MgO [Fm-3m], +2% biaxial strain in the (110) plane
functional: GGA-PBEsol
calculated minimum direct band gap: 4.240 eV
experimental value: unstrained MgO (magnesia, Fm-3m): band gap = 7.8 eV